Computed values

crystal, space group, functional, remark, result
NaTlNiCl6, "P-31c, no. 163", r2SCAN+U+rVV10 shifted to the HSE06 gap, -, ordinary index n_o at 589 nm (E ⊥ c) 1.99; refractive index along the c axis at 589 nm 1.92
SrPd2Al9, I41/amd, DFT (r2SCAN), -, electron occupation of the 4d subshell per palladium atom 9.3; E_F-referenced center of mass of the occupied Pd 4d partial DOS -4.64 eV; electron occupation of the 3p subshell per aluminum atom 2.2; E_F-referenced center of mass of the occupied Al 3p partial DOS -4.12 eV
C14H10N2O4W, C2/c, r2SCAN+rVV10, -, average Bader volume per N atom 12.5 Å^3; average Bader volume per H atom 6.2 Å^3; average Bader volume per W atom 13.1 Å^3; average Bader volume per C atom 11.0 Å^3; average Bader volume per O atom 19.6 Å^3
SrPtGaGe2, "I-4m2, no. 119", DFT (r2SCAN), -, Sr 4d projected DOS at the Fermi level (states/eV per Sr atom) 0.22; Pt 5d projected DOS at the Fermi level (states/eV per Pt atom) 0.23; Ga 4s projected DOS at the Fermi level (states/eV per Ga atom) 0.065; Ga 4p projected DOS at the Fermi level (states/eV per Ga atom) 0.093; Ge 4s projected DOS at the Fermi level (states/eV per Ge atom) 0.037; Ge 4p projected DOS at the Fermi level (states/eV per Ge atom) 0.22
Al2GeO5, Pnnm, r2SCAN shifted to the HSE06 gap, -, photon energy at which the direct absorption coefficient reaches 1 μm⁻¹ 6.26 eV; theoretical optical absorption onset relative to E_g 0.56 eV; photon energy at which the direct absorption coefficient reaches 10 μm⁻¹ 7.21 eV; absorption coefficient at 589 nm from direct transitions 0.00 per μm; ideal solar cell efficiency for a 0.5 μm thick absorber with direct absorption only 0.0 %
Mg12PdCu6, "Im-3, no. 204", DFT (r2SCAN), -, electron occupation of the 4d subshell per palladium atom 9.7; E_F-referenced center of mass of the occupied Pd 4d partial DOS -3.41 eV; electron occupation of the 3d subshell per copper atom 9.9; E_F-referenced center of mass of the occupied Cu 3d partial DOS -3.32 eV
In7Ga2, "P-31m, no. 162", DFT (r2SCAN), -, average volume per atom 26 A^3/atom
NaErP2S6, P-1, DFT (r2SCAN), 4f levels left out, E_hull 0.0 meV/atom; mass density 3.30 g/cm³